First-principles data

Calculations on NbO6Pb2Ti [P4/mmm] (under +4.5% shear between [100] and [001]) with PET-OMat-S (machine-learned potential) yield a ΔE vs. the undeformed cell of 5.470 meV per atom and a shear stress of 2.944 GPa.
With PET-OMAD-S (machine-learned potential), we obtain for AlAsGaSb [R3m] (uniaxial strain ε = +0.5% along [0001]) a ΔE vs. the undeformed cell of 0.194 meV per atom and a stress along the uniaxial loading direction (positive for tension) of 0.486 GPa.
Calculations on zinc monoxide [P4_2/mnm] (uniaxial strain ε = -2.25% along [100]) with vdW-DF2 yield a ΔE vs. the undeformed cell of 1.725 meV per atom and a stress along the uniaxial loading direction (positive for tension) of -1.559 GPa.
With PBE+D3(BJ), we obtain for CuGaSb2Te5 [P3m1] (+3.6% isotropic strain within the (0001) plane) (remark: doubtful) a ΔE vs. the undeformed cell of 14.62 meV per atom.
Calculations on NbW2Ta [P2/m] (-1.6% biaxial strain in the (001) plane) with GGA-PBE (remark: doubtful) yield a ΔE vs. the undeformed cell of 8.323 meV per atom.
Calculations on NaCu3Ru2S6 [C2/m] (+2.25% shear strain between [100] and [010]) with PET-OMat-S (machine-learned potential) yield a ΔE vs. the undeformed cell of -0.855 meV per atom and a shear stress of 0.072 GPa.
With PBE+D3(BJ), we obtain for ClHgI [P-4m2] (under +3% shear between [100] and [001]) a ΔE vs. the undeformed cell of 0.254 meV per atom and a shear stress of 0.102 GPa.
With r²SCAN, we obtain for N5Nb2Ti3 [Immm] (+2% isotropic strain within the (001) plane) (remark: doubtful) a ΔE vs. the undeformed cell of 12.67 meV per atom.